Computed values

compound  symmetry  case  functional  remark  result
ZnY2O4  C2/m, #12  mercury dopant on a zinc site (Hg_Zn), 1 of 4 replaced  DD-RSH-CAM  -  calculated maximum gap around the Fermi energy 5.777 eV; calculated HOMO-LUMO gap 5.777 eV
Al2CuCo2  R-3m, #166  platinum dopant on a cobalt site (Pt_Co), 1 of 14 replaced  SOGGA  -  density of states within about 0.4 eV of the Fermi energy 0.977 states/eV per atom; DOS spin polarization near E_F -47.98 %; net magnetic moment of the simulation cell (spin only) 14.51 μB; maximum local spin moment 1.159 μB
Bi3CuO6(110)  P2/m, #10  slab thickness = 9.5 Å  vdW-DF2  -  CBM depth below vacuum 5.17 eV
BiInO4  P2/c, #13  neutral oxygen monovacancy (V_O) (next to 2 Bi and 1 In), 24-atom cell, chemical potentials of the pure elements  PBEsol+D3  doubtful: it includes the strain energy of another functional's geometry  defect formation energy 1.70 eV